With r2SCAN+U, we obtain for MgCoGe2O6 (C2/c) a bulk modulus B0 of 133 GPa.

Calculations on Sr2AgIn3 (Cm) with r2SCAN yield a ratio of the second-largest to the largest principal plasma energy of 0.83, a fraction of incident solar radiation absorbed by a flat surface of 42 %, a visible light transmittance of a film 10 nm thick of 23 %, a LSPR quality factor −ε′/ε″ (λ = 633 nm) of 0.12, an optical reflectance for 633 nm light of 59 % and a reflectance contrast between polarisations at 633 nm of 5 points.